Computed values

When the reaction Ti(C6H6)2* → Ti(cyclo[CCHCHCHCHCH])(C6H6)* + H* on Si-terminated C54-TiSi2(111) precovered with 8.8 Cl per nm² (lateral cell area: 1.82 nm²) is calculated with RPBE//rev-vdW-DF2 (remark: the layer has a lower arrangement that the search missed; the barrier may be far too high, as the path may not begin at the reactant's lowest pose; the surface itself rearranges; the layer rearranges into a higher form than its reference, and a lower one may exist; may include a further rebuilding of the surface; any barrier to entering the layer is left out; only an estimate, as no saddle converged), the transition-state energy relative to the gas-phase reactant is 1.71 eV. When a H interstitial adjacent to La-site Zr in hexagonal lanthanum(III) oxide (lowest-energy structure taken separately for each charge) is calculated with HSE (remark: not checked against measurements), the P$_{min}$ (q = +2, E$_F$ at VBM), lowest principal value of the elastic dipole tensor P$_{ij}$ (P > 0 for expansion) is -3.0 eV, the elastic dipole P$_{mid}$ (intermediate eigenvalue, positive for outward expansion of the crystal), charge +2, E$_F$ = VBM is 0.4 eV and the highest principal component of the elastic dipole tensor, P$_{max}$ (charge state +2, Fermi level at the valence band maximum, positive for expansion of the host) is 5.2 eV. We ran HSE06 on r2SCAN geometries on an O atom (bonded to 3 Ga; 2.72 Å from the defect) at interstitial H (charge +1; as a hydroxyl; nearest metals Ga at 2.3 Å, Ga at 2.4 Å, Ga at 2.7 Å, Ga at 2.9 Å and Ga at 3.1 Å) in amorphous Ga-Zn-O with Ga:Zn = 5:1 (remark: such values missed their lab check; a learned potential made the glass) and found that its ¹⁷O NMR quadrupolar coupling parameter C_Q is 4.87 MHz. When a surface Al atom (bonded to 6 Al, and to F of the adsorbate; 0.3 Å above the adsorbate-free surface's top heavy atom) beside reacted MoF6 (split into F4Mo (on Al) and 2 × F (on Al)) on clean Al(111) surface (surface concentration Γ = 0.91 nm⁻²) is calculated with RPBE ΔSCF on r2SCAN+rVV10 geometries (remark: its lab check passed, but had no case like this; other products may be lower), the Al 2p3/2 core-level binding energy relative to E$_F$ (calibrated against one experimental peak) is 72.90 eV and the E$_B$(Al 2p3/2) − E$_B$(substrate Al 2p3/2) is 0.26 eV. When an O atom (in CO; bonded to C; one of 2 alike) of the adsorbed product of the step W(CO)5* → W(CO)4* + CO* (earlier: W(CO)6 dissociates at its bond to CO) on clean Pt(111) surface (surface concentration Γ = 0.94 nm⁻²) is calculated with r2SCAN ΔSCF on r2SCAN+rVV10 geometries (remark: its lab check passed, but had no case like this; the program warned about the relaxation's electronic state; the product may have lower forms), the O 1s core-level binding energy relative to E$_F$ (calibrated against one experimental peak) is 530.35 eV. When Ga on Hf's site next to N on O's site in HfZrO4 (Pc) (polar orthorhombic phase, Hf and Zr in alternate (001) planes, charge -1, spin 1/2, on the O site with 2 Hf and 1 Zr at a mean 2.11 Å, about C1 symmetry, nucleus: Ga with 1 N at 1.95 Å and 5 O at 2.00 to 2.15 Å, part of the defect, 1.95 Å from the atom with the most spin) is calculated with PBEsol on HSE06 geometries (remark: this charge is never the stable one), the C$_Q$(⁶⁹Ga) is -25.8 MHz and the net unpaired spin inside the atomic Voronoi polyhedron is -0.005 electrons. We ran r2SCAN+rVV10 on acetic acid adsorbed on fluorinated bixbyite Y2O3(111), with 9.3 F per nm² (coverage 0.52 per nm², intact) (remark: one of several forms of this termination; at best metastable, as a reacted form is lower in r2SCAN+rVV10) and found that its Bader net charge on the adsorbed molecule or its fragments is 0.01 e and its VL shift upon adsorption is -0.41 eV. When the band of the torsion of OH bonded to Ga (one mode per cell) at the reacting site before the step O-GaMe2* + H2O → O-GaMe(OH)* + CH4 (earlier: GaMe3 binds at O-H and loses Me as CH4) on a-InGaZnO$_4$ surface at a coverage of 6.9 OH/nm² (A$_{cell}$ = 1.2 nm²) is calculated with r2SCAN+rVV10 (remark: such values missed their lab check in r2SCAN+rVV10; one small patch, and a learned potential made the glass), the harmonic vibrational wavenumber ν̃ is 485 cm^-1 and the harmonic vibrational frequency upon H-to-D isotopic substitution is 355 cm^-1. We ran LC-ωPBE-D3(BJ)/SMD//B3LYP-D4 on the aqueous cleavage of the Si-Si bond of Si(OH)3-SiH2PH2 (a cluster model of phosphorus-doped silicon) by HF (plus 3 explicit H2O, etchant conc. 1 M, proceeding associatively) (remark: this method missed its lab check; the change with temperature is unreliable) and found that its log₁₀(k$_{TST}$/s⁻¹) per bond (80 °C, [etchant] = 1 M) is -2.1. When V_O with 2 N substituting for 2 adjacent O, near the amorphous SiO$_2$/amorphous InGaZnO$_4$ interface (2.2 angstroms inside the InGaZnO$_4$ (amorphous) from interface 1) is calculated with HISS (remark: one site in one model; a lower structure may be missing; not checked against measurements), the passivation reaction energy (negative if exothermic) exchanging atoms with N$_2$ molecules and O$_2$ molecules, Fermi level at mid-gap of amorphous InGaZnO$_4$ is 9.44 eV. When Bi on Ni's site in NiSi2 (Fm-3m) (rich limits set by the pure elements or spontaneous vacancies, ignoring other compounds) is calculated with optB86b-vdW on r2SCAN geometries (remark: not checked against measurements), the dissolution energy of Bi from bulk Bi (Ni-rich) is 6.65 eV and the dissolution energy of Bi from bulk Bi (Si-rich) is 5.67 eV. When the dissociation of adsorbed CH$_2$CHCH$_2$O into adsorbed CH$_2$CHCH$_2$ and O on Ni(111) is calculated with harmonic transition-state theory on r2SCAN+rVV10//rev-vdW-DF2 (remark: the same calculation in rev-vdW-DF2 missed its lab check on barriers), the lg(k$_{fwd}$/s⁻¹) at 200 °C is 6.6, the lg(k$_{fwd}$/s⁻¹) at 300 °C is 7.8, the lg(k$_{fwd}$/s⁻¹) at 400 °C is 8.6 and the log10 of the reverse rate constant in s⁻¹ at 300 °C, per site at unit coverages is 1.7.